Calculated properties

When Pb4SSeTe2 (space group P4mm) is calculated with GGA-PBEsol, the lattice constant a is 4.426 Å, the lattice constant c is 12.41 Å, the density is 8.164 g/cm³, the mean distance to the nearest neighbour is 3.000 Å and the mean distance from Pb to its 6 nearest neighbours is 3.123 Å.

When a (100)-oriented surface of Rh-Co compound RhCo (space group I41/amd) (7.2 Å thick) is calculated with HSE, the net moment is 1.7 μB per atom.

We ran r²SCAN+rVV10 on a (010)-oriented surface of tantalum nickel germanide Ta2NiGe (space group P21/m) (7.2 Å thick) and found that its surface energy is 3.0 J/m².

When Sr incorporated on the La sublattice (Sr_La) in rubidium lanthanum bismuth sulfide Rb2LaBiS4 (space group P2/m) (1 in every 4 substituted) is calculated with HSE, the calculated widest gap near the Fermi level is 2.472 eV and the calculated gap between filled and empty levels is 0.000 eV.